Simulation summary

HISS gives interstitial Zn near the interface of amorphous Al2O3 on amorphous InGa3Zn2O8 (4.7 Å into the amorphous InGa3Zn2O8 from interface 2, bonded to 5 O at charge +2) (remark: one site in one model; shallow levels aren't counted; includes a wider rearrangement of the stack; the defect moves or rebonds away from this site) a stable charge q between the valence and conduction band edges of a-InGa₃Zn₂O₈ of 2 e.